Co<sub>2</sub>Pt<sub>2</sub>PdNi intermetallic (P4mm); BLYP; computed band gap E<sub>g</sub> 0.00 eV
FePbTeO<sub>6</sub> (P-31m); LDA; computed band gap E<sub>g</sub> 0.00 eV
La2AsN (P4/mmm); HSEsol (remark: doubtful: the gap is so narrow that the bands may be crossed or inverted); computed band gap E<sub>g</sub> 0.05 eV
cesium vanadium chloride (CsVCl<sub>3</sub>) (P6<sub>3</sub>/mmc), biaxial ε<sub>∥</sub> = +1%, (0001) plane; HSE06 (remark: doubtful: the run may have ended in a false, metastable or unconverged electronic or spin state); computed band gap E<sub>g</sub> 0.00 eV
ZrS2Br2 (C2/m); CAM-B3LYP; computed band gap E<sub>g</sub> 5.32 eV
MnW<sub>5</sub> intermetallic (Cmmm), ferromagnetic configuration; TM; computed band gap E<sub>g</sub> 0.00 eV
Mg<sub>4</sub>MnPd<sub>5</sub> intermetallic (P4/mmm); LDA (remark: not the ground state); computed band gap E<sub>g</sub> 0.00 eV
chalcopyrite CdSiAs<sub>2</sub>; revM06; computed band gap E<sub>g</sub> 2.79 eV; vs experiment: band gap 1.55 eV (chalcopyrite, 298 K, direct)
YLu<sub>2</sub>Sc<sub>3</sub>Pd<sub>6</sub> intermetallic (Immm), uniaxial strain ε = +1% along [001]; HSE06; computed band gap E<sub>g</sub> 0.00 eV
La<sub>2</sub>Mn<sub>2</sub>CGe<sub>2</sub> (C2/m); TM; computed band gap E<sub>g</sub> 0.00 eV
strontium titanium cobalt oxide (Sr<sub>4</sub>TiCoO<sub>8</sub>) (Cmmm); r²SCAN (remark: doubtful: the cell may not be fully relaxed); computed band gap E<sub>g</sub> 0.49 eV
Mo<sub>2</sub>W<sub>2</sub>PdPt<sub>7</sub> intermetallic (Pmm2), biaxial ε<sub>∥</sub> = +1.5%, (001) plane; LDA; computed band gap E<sub>g</sub> 0.00 eV